Simulation summary

When gaseous HfI(NMe2) (name: (dimethylamido)iodohafnium) is calculated with PBE0-D3(BJ)//ωB97X-D3(BJ) (remark: not checked against measurements; probably a little low, as the bonds to iodine come out too short), the EA_vert is 0.60 eV and the vertical detachment energy (VDE) of the anion is 0.90 eV.

We ran ωB97M-V//ωB97X-D3(BJ) on gaseous Ti(NEtMe)2 (name: bis(ethylmethylamido)titanium) (remark: not checked against measurements; spin-contaminated) and found that its EA_vert is 0.24 eV, its EA_ad is 0.37 eV and its vertical detachment energy (VDE) of the anion is 0.38 eV.

We ran PBE0-D3(BJ)//ωB97X-D3(BJ) on gaseous MnMe(CO)3 (name: tricarbonyl(methyl)manganese) (remark: not checked against measurements; the double hybrid and the other functionals disagree; a ground state's spin is unsure) and found that its EA_vert is 1.43 eV and its EA_ad is 1.81 eV.

We ran ωB97M-V//ωB97X-D3(BJ) on gaseous TiCl2(OEt) (name: dichloro(ethoxo)titanium) (remark: not checked against measurements; spin-contaminated) and found that its EA_vert is 0.91 eV.

We ran r²SCAN-D4//ωB97X-D3(BJ) on gaseous Si(O)H2 (name: dihydridooxosilicon) (remark: not checked against measurements) and found that its EA_vert is 0.54 eV, its EA_ad is 0.98 eV and its vertical detachment energy (VDE) of the anion is 1.69 eV.

We ran r²SCAN-D4//ωB97X-D3(BJ) on gaseous SiHI (name: iodosilylene) (remark: not checked against measurements) and found that its EA_vert is 1.48 eV, its EA_ad is 1.68 eV and its vertical detachment energy (VDE) of the anion is 1.73 eV.

We ran ωB97M-V//ωB97X-D3(BJ) on gaseous VO(NH2)3 (name: triamidooxovanadium) (remark: not checked against measurements; unsure, as CCSD(T) disagrees) and found that its EA_vert is 0.17 eV, its EA_ad is 1.23 eV and its vertical detachment energy (VDE) of the anion is 2.08 eV.

When gaseous Ir(NO) (name: nitrosyliridium) is calculated with PBE0-D3(BJ)//ωB97X-D3(BJ) (remark: not checked against measurements), the EA_vert is 1.40 eV, the EA_ad is 1.49 eV and the vertical detachment energy (VDE) of the anion is 1.79 eV.

We ran B2GP-PLYP-D3(BJ)//ωB97X-D3(BJ) on gaseous InHI2 (name: hydridodiiodoindium) (remark: not checked against measurements; probably a little low, as the bonds to iodine come out too short) and found that its EA_vert is 0.58 eV and its vertical detachment energy (VDE) of the anion is 2.60 eV.

When gaseous Ru(O2CH) (name: (formato)ruthenium) is calculated with PBE0-D3(BJ)//ωB97X-D3(BJ) (remark: not checked against measurements; not a one-electron transition, so may not be a spectrum's first strong band), the EA_vert is 0.95 eV and the vertical detachment energy (VDE) of the anion is 1.34 eV.

We ran PBE0-D3(BJ)//ωB97X-D3(BJ) on gaseous IrI4 (name: iridium tetraiodide) (remark: not checked against measurements; probably a little low, as the bonds to iodine come out too short) and found that its EA_vert is 3.23 eV.

When gaseous CrO2Cl2 (name: dichlorodioxochromium) is calculated with CCSD(T)//ωB97X-D3(BJ) (remark: not checked against measurements; a large triples correction), the EA_vert is 3.07 eV, the EA_ad is 3.63 eV and the vertical detachment energy (VDE) of the anion is 3.85 eV.

When gaseous FeO (name: iron monoxide) is calculated with CCSD(T)//ωB97X-D3(BJ) (remark: not checked against measurements), the EA_vert is 1.43 eV, the EA_ad is 1.51 eV and the vertical detachment energy (VDE) of the anion is 1.55 eV.

When gaseous CuF (name: copper monofluoride) is calculated with PBE0-D3(BJ)//ωB97X-D3(BJ) (remark: not checked against measurements), the EA_vert is 1.31 eV, the EA_ad is 1.33 eV and the vertical detachment energy (VDE) of the anion is 1.45 eV.

We ran ωB97M-V//ωB97X-D3(BJ) on gaseous TaOI (name: iodooxotantalum) (remark: not checked against measurements; a ground state's spin is unsure; probably a little low, as the bonds to iodine come out too short) and found that its EA_vert is 1.85 eV.

We ran CCSD(T)//ωB97X-D3(BJ) on gaseous MoCpH (name: (cyclopentadienyl)hydridomolybdenum) (remark: not checked against measurements; a ground state's spin is unsure; spin-contaminated) and found that its EA_vert is 0.66 eV.